{"compound": "β-quartz SiO2", "method": "BKS (force field)", "energy relative to the C2/c structure [meV/atom]": -35.86}